1. Hf0.5Zr0.5O2:(Mg,W) in the polar Pca2₁ phase, on 3.12% and 3.12% of cation sites respectively, 0 GPa, one Hf15Zr15MgWO64 quasirandom supercell, spatially uniform +P to −P switching, tetragonal pathway: r²SCAN+rVV10 (remark: this method missed its lab check; the tetragonal structure is no minimum here, so the path may pass by others; real films switch at far lower fields) intrinsic E_c from the steepest slope of the path (forward) 13.0 MV/cm, intrinsic switching field from the maximum slope of the energy path, backward 12.8 MV/cm